Computed values

Formula & Case & Method & Remark & Harmonic wavenumber [cm-1] \\
\hline
amorphous SiO2 surface carrying 4.1 × 10¹⁴ OH/cm² & gain peak (mostly the O-H stretch of hydrogen-bonded OH bonded to Si) in the infrared difference spectrum (after less before, reacting groups only, field normal to the surface, 20 cm-1 line width) of the step O-H* + O-Ru(C5H5)* → (O)2Ru* + CpH (earlier: RuCp2 binds at O-H and loses Cp as CpH), 1.5 nm² surface cell & r2SCAN+rVV10 & such values missed their lab check in r2SCAN+rVV10; one small patch, and a learned potential made the glass; the product may have lower forms & 3696 \\